Formula & Symmetry & Case & Method & Remark & Calculated VBM–CBM gap [eV] & expt. \\
\hline
NpSO5 & - & freestanding sheet, +1.2% in-plane biaxial strain & DFT-PBEsol & doubtful & 0.00 & - \\
Ta6NbWC4N4 & Fmm2 & +1% uniaxial strain along [010] & HSE12 & - & 0.00 & - \\
6R-tantalum diselenide & R3m & (0001)-plane biaxial strain: -1% & HSEsol & - & 0.00 & unstrained TaSe2 (phase not stated): band gap = 0 eV (a metal, no gap) \\
CrTi2HfN4 & R3m & - & DFT-PBEsol & - & 0.00 & - \\
RbCuAlF6 & P312 & - & DFT-PBEsol & - & 0.00 & - \\
Zr2NbRh2 & Immm & - & DFT-PBEsol & - & 0.00 & - \\
LiH4PCO3 & P21/c & -1.2% uniaxial strain along [010] & HSE06+D3(BJ) & - & 7.68 & - \\
ZnV2O4 & R3m & ISPIN = 1 & DFT-PBEsol & - & 0.00 & - \\